Calculated properties

Ti8Nb in I4/mmm was studied in r²SCAN, where its mean Bader effective charge QB of Ti equals 0.28 e.

Within r2SCAN + spin-orbit coupling, Ni12InSn3 in P4/mmm is found to have a MAE density of 0.022 MJ/m³ and an anisotropy energy E_ani of 0.0055 meV per magnetic atom.